Calculated properties

Within DFT (r2SCAN), the (001) facet of Ir3PtZnGa3 (No. 99) is found to have an E_surf of 1.37 J m-2. Cu13Ta6Nb6O36 (No. 12) was studied in DFT (r2SCAN), where its G equals 30 GPa and its Young's modulus (Y) equals 79 GPa. Sr2CoGeO6 (No. 123) was studied in DFT (r2SCAN), where its total magnetic moment per atom equals 0.00 μB/atom. The (0001) facet of U2Ta4Al7 (No. 166) (slab: large) was studied in DFT (r2SCAN), where its Ead of H using r²SCAN equals -0.31 eV. Within DFT (r2SCAN), Li2ThGe2 (No. 139) is found to have a computed Eg of 0.00 eV. Within DFT (r2SCAN), Nb4FeOs3Sb4 (P-43m) is found to have a density ρ of 10.66 g/cm³, an energy above the convex hull of competing phases of 15 meV/atom and a cohesive energy of the solid of 5.75 eV/atom. NdTaO4 (C2/c) was studied in r2SCAN0 (remark: 4f levels left out), where its computed minimum vertical gap between the valence and conduction bands equals 7.01 eV. The (13-3) surface of Zn2AlSbTe2 (Cc) was studied in r2SCAN+rVV10, where its E_surf equals 0.56 J m-2. Within r2SCAN+U, TlAl7Cr7HfSb8O48 (No. 5) is found to have a density ρ of 5.99 g/cm³ and an energy above the convex hull of competing phases of 49 meV/atom. V2S3 (P21/m) was studied in hybrid DFT (HSE06), where its computed minimum vertical gap between the valence and conduction bands equals 1.18 eV. Within the study of adsorption in BEEF-vdW (on RPBE's structures), the (001) facet of alpha-MoSi2 (slab: large) is found to have a Bayesian error estimate for the CO adsorption energy (BEEF-vdW) of 0.15 eV. Ni3MnO4 (Pm-3m) was studied in r2SCAN+U, where its largest site-resolved magnetic moment equals 4.16 Bohr magnetons, its magnetic polarization J equals 0.00 T and its energy change from FM to the most stable non-FM ordering equals -84 meV per magnetic atom. Within DFT (r2SCAN), the (110) facet of Cs2PdTe2 (No. 12) is found to have an ionisation energy of 3.23 eV. Within DFT (r2SCAN), the (20-21) facet of AlTa3N4 (No. 194) is found to have an E_surf of 2.81 J m-2. Within DFT (r2SCAN), EuUS2 (No. 166) is found to have a density ρ of 8.05 g/cm³, an energy above the convex hull of competing phases of 55 meV/atom, a cohesive energy of the solid of 5.44 eV/atom and a density of states at the Fermi level of 0.67 per eV per atom. The (010) surface of Sr3FeGaO6 (Cmcm) was studied in r2SCAN+U, where its E_surf equals 0.75 J m-2. Within DFT (r2SCAN), the (010) facet of Ir5PtBeZnAl4 (No. 44) (remark: on the IrPtBeZn side of (010), nearest to Be and Ir) is found to have a r2SCAN H2O* dissociation barrier of 0.39 eV, a TS energy for H2O bond scission calculated with the r2SCAN meta-GGA of -0.12 eV and a r2SCAN final-state (FS) energy of H2O split into neighbouring adsorbates of -1.60 eV. Within DFT (r2SCAN), NaSbO2 (Ccc2) is found to have a volume of 17.8 A^3/atom. La2SmO3I3 (Cmme) was studied in DD-r2SCANH (remark: 4f levels left out), where its offset of the lowest direct gap above the band gap computed with DD-r²SCANH equals 0.02 eV. CsZr2Ti4GaSi9Te2 (P-4m2) was studied in r2SCAN+rVV10, where its average surface energy γ_avg of the Wulff particle equals 0.62 J m-2, its fractional area of the dominant set of symmetry-equivalent faces on the Wulff polyhedron equals 72 %, its Wulff shape flatness equals 4.9, its elongation of the Wulff shape equals 1, its sphericity of the Wulff shape equals 0.61 and its formation energy E_f of 5 nm NPs equals -0.575 eV/atom. Within DFT (r2SCAN), PtCuAl4 (No. 123) is found to have a density ρ of 6.15 g/cm³, an energy above the convex hull of competing phases of 4 meV/atom, a cohesive energy of the solid of 4.58 eV/atom and a density of states at the Fermi level of 0.35 per eV per atom. Ba3Lu3H2O6F (No. 5) was studied in DD-r2SCANH with spin-orbit coupling, where its computed Eg equals 6.55 eV. SrCa2GeS4 (No. 14) was studied in DFT (r2SCAN), where its bulk modulus B equals 46 GPa. The (001) facet of AgInSnSe2S2 (No. 74) was studied in r2SCAN+rVV10, where its ionisation energy equals 5.60 eV.